Computed values

With r2SCAN+rVV10, we obtain for anatase TiO2:La,Sb (1 La and 1 Sb at Ti sites, 16-formula-unit cell) (most stable configuration found, fully relaxed cell, P1 symmetry) (remark: not checked against measurements; functionals give different space groups) an effective coordination number of Sb of 6, a largest displacement of Sb from its ideal site of 0.06 Å, a mean bond length of La of 2.308 Å, a shortest bond of La of 2.233 Å, an effective coordination number of La of 5.8 and a largest displacement of La from its ideal site of 0.16 Å.